Calculated properties

rev-vdW-DF2 predicts that the band of the C-H stretch of CH bonded to two C and Hf (4 modes per cell) at the reacting site after the step O-H* + Hf(MeCp)2Me(OMe) → O-Hf(MeCp)Me(OMe)* + MeCpH on low-cristobalite SiO2(101) (single-silanol coverage: 4.9 nm⁻²) (cell covering 1.6 square nanometres) (remark: not checked against measurements; the product may have lower forms) has an infrared intensity per cell for polarization perpendicular to the surface of 24 km/mol.